Within r2SCAN+rVV10, Rb3NaAg2As2 in No. 6 is found to have a calculated least direct gap of 1.34 eV.

Within r2SCAN, Sr3Os2O10 in No. 12 is found to have a calculated band gap of 0.57 eV.